Sr4Sn3O10 (space group P21/c); DD-PBE0 on r2SCAN+rVV10 geometries (remark: the Ruddlesden-Popper cell can't hold tilts that may lower it); calculated band-gap energy: 4.58 eV
antipolar orthorhombic (Pbca) HfO2 with Gd on 6.25% of the cation sites and compensating vacancies on 1.56% of the O sites, clamped to the polar phase's (001) plane at 0% biaxial strain, in its own lowest orientation, one quasi-random Hf30Gd2O63 cell; LDA (remark: not checked against measurements; 4f levels left out); calculated band-gap energy (counting any defect levels): 3.96 eV
zinc blende ZnS doped with 8.33% Cd on the cation sites, stress-free, one quasi-random Zn44Cd4S48 cell; r²SCAN (remark: the same calculation in HSE06 missed its lab check); calculated band-gap energy (counting any defect levels): 2.55 eV
polar orthorhombic (Pca21) HfO2 with Mg on 6.25% of the cation sites and compensating vacancies on 3.12% of the O sites, (111) film at -2% biaxial strain, one quasi-random Hf30Mg2O62 cell, uniform polarization reversal with oxygen crossing the cation planes, through Pbcm; HSE06 on r2SCAN+rVV10 geometries; calculated band-gap energy (at the transition state): 5.08 eV
polar orthorhombic HfO2 (space group Pca2_1) with 3.12% of the cations replaced by Y and 1.56% of the anions replaced by H, stress-free, one quasi-random Hf31YO63H cell, uniform polarization reversal with the polar and spacer layers swapping roles; HSE06 on r2SCAN+rVV10 geometries (remark: another path to the same state is lower); calculated band-gap energy (at the transition state): 6.39 eV
polar o-phase of ZrO2 (Pca2₁), (101) film at +1% biaxial strain, uniform polarization reversal with the polar and spacer layers swapping roles; HSE06 on r2SCAN+rVV10 geometries (remark: another path to the same state is lower); calculated band-gap energy (at the transition state): 6.05 eV
O-deficient antipolar orthorhombic (Pbca) ZrO2 with 1.56% of the O sites vacant, uncompensated, clamped to the polar phase's (001) plane at -2% biaxial strain, in its own lowest orientation, Zr32O63 cell; HSE06 on r2SCAN+rVV10 geometries (remark: not checked against measurements); calculated band-gap energy (counting any defect levels): 2.26 eV
polar orthorhombic (Pca21) HfO2 with Er on 6.25% of the cation sites and compensating vacancies on 1.56% of the O sites, (001) film at 0% biaxial strain, one quasi-random Hf30Er2O63 cell; HSE06 on r2SCAN+rVV10 geometries (remark: not checked against measurements; 4f levels left out); calculated band-gap energy (counting any defect levels): 4.93 eV